DFT results

We ran r²SCAN+rVV10 on rhombohedral MgPdF6 (0001) on a rhombohedral CaPtF6 (01-12) substrate and found that its work of separation is 0.292 J/m², its shortest distance across is 2.01 Å and its interface dipole is 0.296 eV. When cubic AlAs (110) deposited on cubic InP (110) is calculated with r²SCAN+rVV10 with HSE06 band edges, the valence offset (film less substrate) is -0.204 eV and the conduction offset (film less substrate) is 0.394 eV. When TlInTeO6 (P321) is calculated with r2SCAN, the bulk modulus is 152 GPa. We ran r²SCAN+rVV10 on cubic Co2FeAl (100) on a tetragonal PrOCl (001) substrate and found that its shortest distance across is 2.40 Å and its interface dipole is 0.491 eV.